Calculated properties

CaHf<sub>2</sub>N<sub>3</sub> [P6<sub>3</sub>/mmc, hexagonal] by r²SCAN -> Fermi-level density of states 0.18 per eV per atom
Cu2GeSe4 [I-42m] by r²SCAN -> Fermi-level density of states 0.80 per eV per atom
Tb2B2C3 [Cmmm] by r²SCAN -> Fermi-level density of states 0.14 per eV per atom
Mn<sub>6</sub>AlGe [P4/mmm, tetragonal] by r²SCAN -> Fermi-level density of states 0.49 per eV per atom
Ti4Rh7Ge6 [Im-3m] by r²SCAN -> Fermi-level density of states 0.33 per eV per atom
La8Rh3IrAu4 [R-3m] by r²SCAN -> Fermi-level density of states 0.47 per eV per atom
CuIn [P6/mmm, hexagonal] by r²SCAN -> Fermi-level density of states 0.32 per eV per atom
Zr4CuSi4 [C2/m] by r²SCAN -> Fermi-level density of states 0.36 per eV per atom